Calculated properties

Task: estimate the PBEsol result for half-Heusler PtTiGe (+2% strain along [001], no Poisson relaxation).
Answer: strain energy 4.142 meV atom⁻¹ and uniaxial stress (tension positive) 4.257 GPa

Task: estimate the AM05 result for Cu4SnGeS6 [Cm] (+3% biaxial strain in the (100) plane).
Answer: strain energy 15.04 meV atom⁻¹ and average in-plane stress (σ<sub>xx</sub> + σ<sub>yy</sub>)/2 (tensile > 0) 4.067 GPa

Task: estimate the PBEsol+D3(BJ) result for wurtzite BeO [P63mc] (+6.75% shear strain between [1-100] and [11-20]).
Answer: strain energy 15.21 meV atom⁻¹ and shearing stress (τ) 10.69 GPa

Q: What does PBEsol give for tetragonal Zn<sub>3</sub>BeTe<sub>4</sub> [I-42m] ((001)-plane biaxial strain: +1%)?
A: The strain energy is 1.205 meV atom⁻¹ and the average in-plane stress (σ<sub>xx</sub> + σ<sub>yy</sub>)/2 (tensile > 0) is 0.726 GPa.